First-principles data

Within r²SCAN+rVV10, a gain peak (mostly the free N-H stretch of weakly hydrogen-bonded NH2 bonded to Al and N) in the infrared difference spectrum (after less before, reacting groups only, field normal to the surface, 20 cm-1 line width) of the step N2H4(g) → N2H3* + H* (at two bonded surface atoms (bare Al and bare N)) on clean AlN(10-10) (supercell cross-section 1.2 nm²) (remark: not checked against measurements; the product may have lower forms) is found to have an increase in I_IR per cell, reported as one line of the same peak amplitude of 6.1 km/mol.
Within r²SCAN+rVV10, a gain peak (mostly the antisymmetric C-H stretch of CH3 bonded to Si) in the infrared difference spectrum (after less before, reacting groups only, field normal to the surface, 20 cm-1 line width) of the step Si-H* + SiMe3(NMe2) → Si-SiMe3* + HNMe2 on H-saturated Si₀.₅Ge₀.₅(100)-(2×1) with one H per dimerized surface atom (supercell cross-section 1.2 nm²) (remark: not checked against measurements; this method's intensities are noisy on Si and Ge, and weak ones by twofold or more; one random arrangement of the alloy; the product may have lower forms) is found to have an increase in I_IR per cell, reported as one line of the same peak amplitude of 15 km/mol.